Calculated properties

We ran B3LYP-D4/C-PCM with 12 explicit outer waters on aqueous [Ru(C7H5O2)(H2O)5]²⁺ (octahedral, doublet, ligand bound by 1 carboxyl O; ligand, in any protonation state: benzoate) and found that its Ru–O(ligand carboxyl) bond distance (mean) is 2.013 Å, its d_avg(Ru–OH₂) is 2.064 Å, its number of H-bonds donated to outer-shell waters is 9 and its count of accepted hydrogen bonds from outer-sphere water is 3. When [Ru(C3H3O4)(H2O)4]2+ in water (octahedral, doublet, ligand bound by 2 carboxyl O, protonated at carboxyl O; ligand, in any protonation state: malonate) is calculated with B3LYP-D4/C-PCM with 12 explicit outer waters, the Ru–O(ligand carboxyl) bond distance (mean) is 2.022 Å, the d_avg(Ru–OH₂) is 2.056 Å, the number of H-bonds donated to outer-shell waters is 9 and the count of accepted hydrogen bonds from outer-sphere water is 0.00. We ran B3LYP-D4/C-PCM with 12 explicit outer waters on the aqueous [Ru(C4H4O6)(H2O)3] complex (octahedral, singlet, ligand bound by 1 alcohol OH and 2 carboxyl O, protonated at alcohol O and coordinated alcohol O; ligand, in any protonation state: L-tartrate) (remark: a structure keeps a stray imaginary mode) and found that its Ru–O(ligand carboxyl) bond distance (mean) is 2.097 Å, its mean bond length from Ru to the ligand's alcohol OH is 2.134 Å, its d_avg(Ru–OH₂) is 2.156 Å, its number of H-bonds donated to outer-shell waters is 7 and its count of accepted hydrogen bonds from outer-sphere water is 6. We ran B3LYP-D4/C-PCM with 12 explicit outer waters on [Ru(C2H4NO2)(H2O)4]2+ in water (octahedral, doublet, ligand bound by 1 amine N and 1 carboxyl O; ligand, in any protonation state: glycinate) and found that its Ru–O(ligand carboxyl) bond distance (mean) is 1.994 Å, its mean length of the Ru–N bonds to the ligand's amine donors is 2.077 Å, its d_avg(Ru–OH₂) is 2.089 Å, its number of H-bonds donated to outer-shell waters is 9 and its count of accepted hydrogen bonds from outer-sphere water is 3. We ran B3LYP-D4/C-PCM with 12 explicit outer waters on the aqueous [Ru(C2O4)(OH)(H2O)3] complex (octahedral, doublet, ligand bound by 2 carboxyl O; ligand, in any protonation state: oxalate) and found that its Ru–O(ligand carboxyl) bond distance (mean) is 2.048 Å, its average Ru–O distance to the hydroxo ligands is 1.954 Å, its d_avg(Ru–OH₂) is 2.102 Å, its number of H-bonds donated to outer-shell waters is 7 and its count of accepted hydrogen bonds from outer-sphere water is 4. When aqueous-phase [Ru(C8H5O4)(OH)(H2O)4]+ (octahedral, doublet, ligand bound by 1 carboxyl O, protonated at carboxyl O; ligand, in any protonation state: phthalate) is calculated with B3LYP-D4/C-PCM with 12 explicit outer waters, the Ru–O(ligand carboxyl) bond distance (mean) is 2.044 Å, the average Ru–O distance to the hydroxo ligands is 1.960 Å, the d_avg(Ru–OH₂) is 2.092 Å, the number of H-bonds donated to outer-shell waters is 7 and the count of accepted hydrogen bonds from outer-sphere water is 4. When aqueous [Ru(C2F3O2)(H2O)5]²⁺ (octahedral, doublet, ligand bound by 1 carboxyl O; ligand, in any protonation state: trifluoroacetate) is calculated with B3LYP-D4/C-PCM with 12 explicit outer waters, the Ru–O(ligand carboxyl) bond distance (mean) is 2.045 Å, the d_avg(Ru–OH₂) is 2.057 Å, the number of H-bonds donated to outer-shell waters is 9 and the count of accepted hydrogen bonds from outer-sphere water is 2.